An O atom (neighbours Zn at 1.92 Å (which has 4 O), In at 2.12 Å (4 O), In at 2.31 Å (4 O), In at 2.32 Å (6 O); 3.49 Å from the defect) at an O vacancy holding one H (charge 0; as H on metal; the missing O was bonded to 3 In; nearest metals In at 2.3 Å, In at 2.3 Å, In at 3.0 Å, Zn at 3.2 Å and Ga at 3.2 Å) in amorphous InGaZnO$_{4}$ with a low mass density of 4.75 g cm⁻³ was studied in HSE06 on r2SCAN geometries (remark: a learned potential made the glass; this form is never the stable one in HSE06), where its s-like net spin within the atom's PAW radius equals 0.013 electrons and its atomic p spin population (PAW sphere) equals 0.084 electrons.